First-principles data

DFT (PBEsol) gives titanium at the vanadium position (Ti<sub>V</sub>) (site 3 of 3) in N<sub>2</sub>VW (P3m1) (1 in 12) a substitution energy E<sub>sub</sub> of -1.12 eV.

PET-MAD-S 1.6+D3(BJ) (machine-learned potential) predicts that chlorine at the tellurium position (Cl<sub>Te</sub>) (next to 4 Cd) in Cd<sub>3</sub>Hg<sub>2</sub>Te<sub>5</sub> (Cm) (1 in 15) has a substitution energy E<sub>sub</sub> of -0.57 eV.

rev-vdW-DF2 gives a two-dimensional structure of SbSe (C2/m) (2 layers) (remark: doubtful) a work function Φ of 5.06 eV.

DFT (r2SCAN) gives In substituting for Rh (site 1 of 2) in NbRh (Pmma) (1 in 12) a mean density of states in a window of roughly ±0.4 eV centred on E<sub>F</sub> of 0.810 states/eV per atom.

r2SCAN+rVV10 gives bismuth at the tellurium position (Bi<sub>Te</sub>) in HfPtSe<sub>2</sub>Te<sub>2</sub> (P-3m1) (1 in 8) a cell parameter a of 3.815 Å, a lattice constant c of 11.96 Å, an average bond length at the dopant site (3 nearest neighbors) of 2.981 Å and a volumetric strain based on volume per atom of -1.180 %.

vdW-DF predicts that Mn3Al8CdSi (Cm) (far pair) (remark: doubtful: the moment doesn't fit the electron count, so bands are partly filled on this k-mesh) has a total spin moment m<sub>s</sub> of the cell of 6.906 Bohr magnetons and a maximum local spin moment of 1.418 Bohr magnetons.

DFT (PBEsol) gives a neutral missing indium atom (v<sub>In</sub>) (site 3 of 4) in Ag<sub>4</sub>EuIn<sub>8</sub> (C2/m) (26-atom cell) a mean radial displacement of the defect's first coordination shell (positive outward) of -0.122 Å and a maximum host-atom displacement of 0.547 Å.

DFT (r2SCAN) gives a neutral missing sodium atom (v<sub>Na</sub>) (site 2 of 2) in CdNa<sub>2</sub>O<sub>4</sub>Pb (P2/m) (32-atom cell) a total spin moment m<sub>s</sub> of the cell of 1 Bohr magnetons and a maximum local spin moment of 0.128 Bohr magnetons.

DFT (PBEsol) gives the (110) surface of Pb4Se3Te (P4/mmm) (12.4 Å film) an E<sub>vac</sub> − E<sub>CBM</sub> of 3.78 eV.

r2SCAN+rVV10 gives Co<sub>5</sub>NiSe<sub>8</sub> (I-4m2) a mean density of states in a window of roughly ±0.4 eV centred on E<sub>F</sub> of 0.612 states/eV per atom.

DFT (r2SCAN) gives WMoNbC3 (Pm) an atomic volume of 10.8 Å³/atom.

DFT (r2SCAN) gives a neutral Fe-on-Ga antisite (site 2 of 3) in YFe6Ga6 (Immm) (26-atom cell, from the pure elements) a formation energy E<sub>f</sub> of 0.91 eV.

DFT (PBEsol) predicts that zinc at the silver position (Zn<sub>Ag</sub>) in Ag<sub>2</sub>BaF<sub>8</sub> (I422) (1 in 6) has a total spin moment m<sub>s</sub> of the cell of 1 Bohr magnetons and a maximum local spin moment of 0.272 Bohr magnetons.

DFT-LDA predicts that a (11-20)-oriented GeNTi<sub>2</sub> surface (R-3m) (7.5 Å film) has a mean density of states in a window of roughly ±0.2 eV centred on E<sub>F</sub> of 0.702 states/eV per atom.

TM gives Ba<sub>2</sub>H<sub>3</sub>N<sub>3</sub>Sr<sub>4</sub> (C2/m) (remark: doubtful: it includes the strain energy of another functional's geometry) a ΔH<sub>mix</sub> relative to Ba<sub>2</sub>NH (P-3m1) and Sr<sub>2</sub>NH (P-3m1) of 1.673 meV atom⁻¹.

r2SCAN+rVV10 predicts that a (100)-oriented NbNiRh surface (Amm2) (17.3 Å film) has a surface energy σ of 2.81 J m-2.

DFT (r2SCAN) predicts that CuF<sub>6</sub>Sb (P-31c) has a cell parameter a of 5.157 Å and a lattice constant c of 9.753 Å.

optB88-vdW gives Cd<sub>2</sub>MgS<sub>3</sub> (Cm) a theoretical width of the largest electronic gap close to E<sub>F</sub> of 1.633 eV and a theoretical occupied-unoccupied gap of 1.633 eV.

hybrid DFT (HSE06) gives Hg2ZnSe3 (P3m1) a theoretical band gap of 0.36 eV.

DFT (r2SCAN) predicts that a (11-20)-oriented Al<sub>2</sub>In<sub>3</sub>P<sub>4</sub>Sb surface (R3m) (8.3 Å film) has an E<sub>vac</sub> − E<sub>CBM</sub> of 3.94 eV.

DFT (PBEsol) predicts that a (100)-oriented MoSiZr surface (Pnma) (10.4 Å film) has a surface energy σ of 3.11 J m-2.

r2SCAN+D3(BJ) gives neutral antisite aluminum on the arsenic sublattice (Al<sub>As</sub>) (site 3 of 7) in Al<sub>3</sub>As<sub>7</sub>Ga<sub>3</sub>In (R3m) (42-atom cell) (remark: doubtful: the moment doesn't fit the electron count, so bands are partly filled on this k-mesh) a total spin moment m<sub>s</sub> of the cell of 1 Bohr magnetons and a maximum local spin moment of 0.135 Bohr magnetons.

hybrid DFT (HSE06) gives tellurium at the vanadium position (Te<sub>V</sub>) in palmierite-type O<sub>8</sub>Sr<sub>3</sub>V<sub>2</sub> (1 in 4) (remark: doubtful) a total spin moment m<sub>s</sub> of the cell of 0.500 Bohr magnetons and a maximum local spin moment of 0.105 Bohr magnetons.

hybrid DFT (HSE06) predicts that a film with its surfaces parallel to the (110) planes of MoNb<sub>8</sub> (about 14 Å thick, with Ti for the outermost Nb) has a magnetic moment of 0.62 μB/atom.

DFT-LDA predicts that silver at the indium position (Ag<sub>In</sub>) in wolframite InNbO<sub>4</sub> (1 in 4) (remark: doubtful: the moment doesn't fit the electron count, so bands are partly filled on this k-mesh) has a theoretical width of the largest electronic gap close to E<sub>F</sub> of 2.206 eV and a theoretical occupied-unoccupied gap of 0.000 eV.

DFT (PBEsol) gives IKO<sub>6</sub>Pt (P312) a G<sub>Hill</sub> of 26.98 GPa, a modulus of elasticity (Hill average) of 69.88 GPa, a single-crystal elastic constant C11 of 172.8 GPa, a single-crystal elastic constant C12 of 87.58 GPa and a single-crystal elastic constant C13 of 20.51 GPa.

r2SCAN+rVV10 gives tin at the antimony position (Sn<sub>Sb</sub>) (site 6 of 7) in Al<sub>6</sub>AsIn<sub>2</sub>Sb<sub>7</sub> (P3m1) (1 in 28) (remark: doubtful: the moment doesn't fit the electron count, so bands are partly filled on this k-mesh) a total spin moment m<sub>s</sub> of the cell of 0.556 Bohr magnetons and a maximum local spin moment of 0.057 Bohr magnetons.

WC gives the (110) surface of MnRhPtAl (F-43m) (8.6 Å film) a work function Φ of 4.86 eV.

DFT (r2SCAN) gives Au<sub>2</sub>CaGa<sub>2</sub>Zn<sub>2</sub> (R-3m) a heat of formation of -0.41 eV atom⁻¹.

DFT (PBEsol) gives a neutral missing magnesium atom (v<sub>Mg</sub>) (8-fold site) in Bi<sub>2</sub>IrMg<sub>6</sub> (P31m) (27-atom cell) (remark: doubtful: the result may have an error that comes from the set-up or the analysis) a mean radial displacement of the defect's first coordination shell (positive outward) of -0.322 Å.

r2SCAN+D3(BJ) gives a two-dimensional structure of Se<sub>2</sub>V (R3m) (1 layer) a magnetic moment of 0.33 μB/atom.

DFT (PBEsol) gives phosphorus at the carbon position (P<sub>C</sub>) (next to 6 Zr) in C<sub>2</sub>Hf<sub>3</sub>N<sub>4</sub>Zr<sub>3</sub> (P3m1) (1 in 6) a substitution energy E<sub>sub</sub> of 0.96 eV.